Simulation summary

formula  symmetry  system  functional  result
hexagonal LiAgC2(11-20) slab  P-6m2  5.6 Å film  HLE16  calculated minimum direct band gap 3.507 eV
Tl2HgSnTe4  I-42m  -  r²SCAN  calculated minimum direct band gap 0.808 eV
GaB2P3  Imm2  (100) surface, 10.1 Å film  HISS  calculated minimum direct band gap 2.116 eV
cubic NH4At(110) slab  P-43m  9.2 Å film  HISS  calculated minimum direct band gap 3.526 eV
orthorhombic YWN3(010) slab  Pmc2_1  17.7 Å film  HISS  calculated minimum direct band gap 3.078 eV
rhombohedral GaAlAsSb  R3m  -  HSE06  calculated minimum direct band gap 0.478 eV; reciprocal of the direction-averaged inverse hole effective mass 0.162 mₑ
SrCaMgAsSb  Cmc21  -  HISS  calculated minimum direct band gap 1.971 eV
InAl3As4  P3m1  (11-20) surface, 4.1 Å film  HSE06  calculated minimum direct band gap 2.788 eV